Simulation summary

crystal  case  method  Hirshfeld charge on the Ga atom [e]
gaseous GaH2(NH3)⁻  singlet, in loosely held pieces, anion of: amminedihydridogallium  ωB97X-D3(BJ)  -0.41